DFT results

We ran LAK on r2SCAN geometries on an H atom (neighbours Ga at 1.59 Å (which has 4 O); nearest O at 2.83 and 2.85 Å) at an O vacancy holding one H (charge 0; as H on metal; the missing O was bonded to 2 Ga and 1 Zn; nearest metals Ga at 1.8 Å, Ga at 2.0 Å, Zn at 2.3 Å, In at 3.4 Å and In at 3.9 Å) in InGaZnO$_4$ (amorphous, low density, 5.24 g/cm³) (remark: not checked against measurements; a learned potential made the glass; it may ionize in a larger cell; this form is never the stable one in HSE06) and found that its ¹H isotropic hyperfine coupling constant is 63.4 MHz, its principal value of A(¹H) with the smallest magnitude is 56.5 MHz, its middle eigenvalue of the ¹H hyperfine matrix (ordered by magnitude) is 58.2 MHz and its ¹H hyperfine coupling tensor principal component (largest in magnitude) is 75.6 MHz.